Simulation summary

SiO₂/Si(110), Si dangling bond (backed by three Si, a centre of the Pb family) near the interface, 0.7 Å into the Si from interface 2, total charge 0, reaction: Si• + H2 → Si-H + H by HISS (remark: one path at one site in one model; the bonds that change differ from those named; the same calculation in HSE06 missed its lab check) -> ΔE_rxn (separated reactants → separated products) 1.10 eV